First-principles data

PBEsol on r2SCAN geometries run on Zr [#194], Be_i diffusion (remark: the same calculation in r2SCAN missed its lab check) finished: height of the highest saddle point above the substitutional configuration of the diffusing atom = 1.31 eV